DFT results

When GaPdSc in P-62m is calculated with DFT-PBEsol, the formation enthalpy is -0.89 eV atom⁻¹. We ran DFT-r2SCAN on ordered MgZr₀.₂₅Ti₀.₇₅O₃ in P-1 and found that its formation enthalpy is -3.19 eV atom⁻¹. When ordered InP₀.₂As₀.₈ in I4/mmm is calculated with DFT (LDA) (remark: doubtful: it includes the strain energy of another functional's geometry), the formation enthalpy is -0.05 eV atom⁻¹. We ran DFT-r2SCAN on Pt4Se3S in Pm-3m and found that its formation enthalpy is -0.05 eV atom⁻¹. We ran r²SCAN+SOC on HfMgSb in P4/nmm and found that its formation enthalpy is -0.51 eV atom⁻¹. When PdTi₅ in Cmmm is calculated with vdW-DF-cx (remark: doubtful: it includes the strain energy of another functional's geometry), the formation enthalpy is -0.19 eV atom⁻¹. We ran DFT-r2SCAN on InGa₂B₃AsSb₅ in Pmm2 and found that its formation enthalpy is 0.22 eV atom⁻¹. We ran DFT-r2SCAN on AlNiPdHf in P-6m2 and found that its formation enthalpy is -0.73 eV atom⁻¹. We ran DFT-PBEsol on NiCo₄Fe₅ in P4/m and found that its formation enthalpy is 0.00 eV atom⁻¹. When Na₂KH₃Cl₆ in C2/m is calculated with TM (remark: doubtful: it includes the strain energy of another functional's geometry), the formation enthalpy is -1.20 eV atom⁻¹. When Cu₄NiCo in P3m1 is calculated with BEEF-vdW (remark: doubtful: it includes the strain energy of another functional's geometry), the formation enthalpy is 0.07 eV atom⁻¹. We ran HSE06+D3(BJ) on V₂PtSe₆ in C2/m (remark: doubtful: it includes the strain energy of another functional's geometry) and found that its formation enthalpy is -0.68 eV atom⁻¹. When Sn3Ge3N8 in Imm2 is calculated with DFT-r2SCAN (remark: doubtful: two programs disagree under PBEsol), the formation enthalpy is 0.10 eV atom⁻¹. We ran DFT-r2SCAN on Li2Mg2BiAs in P-4m2 and found that its formation enthalpy is -0.70 eV atom⁻¹. When GaNa₃H₆ in Fm-3m is calculated with PET-OMAD-S (machine-learned potential), the formation enthalpy is -0.05 eV atom⁻¹. When InCdRbIBr₅ in P1 is calculated with MACE-MPA-0+D3(BJ) (machine-learned potential), the formation enthalpy is -1.30 eV atom⁻¹. We ran DFT-r2SCAN on ZnPt₅Mn₂ in Pbam and found that its formation enthalpy is -0.61 eV atom⁻¹. When VAuAg₂Se₄ in P-42m is calculated with rSCAN, the formation enthalpy is -0.35 eV atom⁻¹. When MnNiCa₃O₆ in R-3c is calculated with DFT-r2SCAN (remark: not the ground state), the formation enthalpy is -2.62 eV atom⁻¹. We ran r²SCAN+rVV10 on Sn₃S₃Se₂Te in Cm (remark: doubtful: it includes the strain energy of another functional's geometry) and found that its formation enthalpy is -0.43 eV atom⁻¹. When Al₄In₄N₂As₃P₃ in Cm is calculated with mBEEF (remark: doubtful: it includes the strain energy of another functional's geometry), the formation enthalpy is -0.39 eV atom⁻¹. When Ag₇MgAu₄Pt₄ in R3m is calculated with DFT-PBEsol, the formation enthalpy is -0.12 eV atom⁻¹. When CaH₄O₂Br₂ in C2/m is calculated with MACE-MPA-0 (machine-learned potential) (remark: doubtful), the formation enthalpy is -1.58 eV atom⁻¹. When AlTa₂ZrC₄ in P1 is calculated with MACE-MPA-0 (machine-learned potential), the formation enthalpy is -0.43 eV atom⁻¹.